When the removal of one surface atom as GeBr2(g) on (2×1)-reconstructed Ge(100) with one H on every dimer atom after H→Br exchange of 4.7 per nm² (1.28 nm² supercell) is calculated with r²SCAN+rVV10 (remark: not checked against measurements; an upper bound), the removal energy (at the easiest site found, with any ligands taken from the surface) is 3.96 eV. We ran RPBE on a cluster of 3 Bi atoms on W(110) precovered with 0.5 ML of O at threefold sites in a (2×1) pattern (unreacted with the surface) (remark: the same calculation in r2SCAN+rVV10 missed its lab check) and found that its energy of the heaped or upright form less the flat-lying form is 1.19 eV. When the aqueous species In(C6H4O2)3³⁻ (distorted octahedral, singlet, ligand bound by 6 phenolic O; ligand, in any protonation state: catecholate) is calculated with ωB97M-V/SMD//B3LYP-D4 with no outer waters, the Wiberg bond order from In to the ligand's phenolic O is 0.37. When Si3N4 (P31c) (α-Si3N4-type, (0001)[-12-10] shear, other stresses relaxed) is calculated with RPBE (remark: the indices depend on the axes' setting, which may be turned 180° about c from the usual one), the true shear stress (at 1.4% shear strain) is 1.72 GPa, the true shear stress (at 3.5% shear strain) is 4.30 GPa, the true shear stress (at 7% shear strain) is 8.56 GPa, the true shear stress (at 10.5% shear strain) is 12.7 GPa, the true shear stress (at 14% shear strain) is 16.8 GPa and the true shear stress (at 17.5% shear strain) is 20.6 GPa. When a single hydrogen solute atom on a substitutional site 4.0 Å below the (110) surface of rhodium (H displaced to one side of the vacant site, energy includes forming the vacancy) is calculated with rev-vdW-DF2 (remark: this method missed its lab check on pure metals), the substitution energy (H taken from gaseous ½ H2, Rh returned to solid Rh) is 1.62 eV and the segregation energy (from the like site 5.2 Å deep, negative if this site is favored) is -0.01 eV. When diffusion of interstitial P in Co (Fm-3m) (ferromagnetic phase) is calculated with RPBE (remark: not checked against measurements), the migration barrier for diffusion in three dimensions (without zero-point energy) is 0.99 eV and the migration barrier for diffusion in three dimensions (with zero-point energy) is 0.96 eV. We ran HSE06 on r²SCAN geometries on an O atom (bonded to 2 Ga and 2 Zn at 1.88 to 2.13 Å) (the lower in coupling of 2 such) in amorphous gallium-zinc oxide (2:1 Ga:Zn) (defect-free quenched configuration #3) (remark: such values missed their lab check; a learned potential made the glass) and found that its quadrupole coupling C_Q of ¹⁷O is -2.71 MHz. When the etch step *AsH + HF(g) → F (on 1 In) + *AsH-H (HF splitting its H-F bond; once the site has reacted with 1 HF) on bare InAs(110) (1.57 nm² cell) is calculated with rev-vdW-DF2//r²SCAN+rVV10 (remark: not checked against measurements; other bonds change too), the energy of the same dissociation (from the separated reactants to its lowest product found, which may be bonded otherwise than in the equation) is -0.55 eV. When cleavage on the (10-10) plane of HfSe2 (P-3m1) (1T polytype, cleaved between atomic planes 1.08 Å apart, Se-terminated on both sides) is calculated with r²SCAN+rVV10 (remark: on a k-mesh that may miss the band edges), the calculated band gap (at a rigid opening of 1.05 Å) is 0.80 eV, the calculated band gap (at a rigid opening of 1.4 Å) is 0.81 eV, the calculated band gap (at a rigid opening of 1.9 Å) is 0.82 eV, the calculated band gap (at a rigid opening of 2.6 Å) is 0.83 eV and the calculated band gap (at a rigid opening of 3.6 Å) is 0.84 eV. We ran ωB97M-V/SMD//B3LYP-D4 on the cleavage of the Ge–O bond by H3PO4 in water for the Ge(OH)3-OGe(OH)3 cluster model of GeO2 (2 additional explicit water molecules, 1 M etchant, associative pathway, not the lowest path found) (remark: this method missed its lab check) and found that its Gibbs energy barrier at 25 °C (largest rise from the reactants or any minimum reached first) is 38.9 kJ/mol. When Cr on the Ge site in rutile GeO2 (net magnetization 2 μB (q = 0), 3 μB (q = -1)) is calculated with HISS (remark: such values missed their lab check), the relaxation energy (charge 0, from the geometry of charge -1) is 0.95 eV, the Huang Rhys factor (charge 0, from the geometry of charge -1) is 12, the effective phonon energy (charge 0, along the 0/-1 configuration coordinate) is 78 meV, the relaxation energy (charge -1, from the geometry of charge 0) is 0.97 eV, the Huang Rhys factor (charge -1, from the geometry of charge 0) is 12 and the effective phonon energy (charge -1, along the 0/-1 configuration coordinate) is 78 meV. When Pd on Si's site in 4H-SiC (P63mc) (4H polytype, charge +2, on the Si site with 4 C at 1.89 to 1.90 Å, atom: C with 3 Si at 1.90 Å and 1 Pd at 2.02 Å, 2.0 Å from the defect) is calculated with r²SCAN ΔSCF (remark: such values missed their lab check), the initial-state part of the C 1s shift (relative to the same site in the perfect crystal) is 2.20 eV.